Simulation summary

| compound | space group | system | functional | remark | result |
|---|---|---|---|---|---|
| monoclinic NbWMoS$_{6}$ | Cm | atomically thin sheet, 2 layers | PBE+D3(BJ) | - | energy of cleavage 0.6 J/m^2 |
| monoclinic TeS$_{2}$ | C2 | - | PBE+D3(BJ) | doubtful: the cell and its end members may not have kept one structure | ΔH$_{mix}$ from the P3121 end members S and Te 24.58 meV per atom |
| tetragonal In$_{2}$GaAs$_{3}$ | I-4m2 | neutral Ga vacancy defect ($\mathrm{Vac_{Ga}}$), 30-atom cell, from the pure elements | PBEsol | doubtful: it includes the strain energy of another functional's geometry | ΔE$_{f}$ 2.9 eV |
| rhombohedral InSbSTe$_{2}$ | R3m | substitutional Bi on the Te site ($\mathrm{Bi_{Te}}$) (6-fold site), 1 in 14 | r2SCAN+D4 | doubtful: it relaxed to a cell whose proportions differ from the given one's by over 8% | substitution energy E$_{sub}$ 0.6 eV |